First-principles data

According to LDA on r2SCAN+rVV10 geometries, a ferroelectric o-phase (Pca21) Hf0.5Zr0.5O2 (001) layer between two grounded Mo (110) contacts (8 cation planes thick, ordered alloy, bcc Mo strained to fit the film, single domain, polarization counted from cubic fluorite, with Si in place of all the outermost cations at its top interface, polarized toward the top interface) (remark: not checked against measurements; an interface reacted) has an out-of-plane electric field in the film (negative if it opposes the polarization) of -3.6 MV/cm.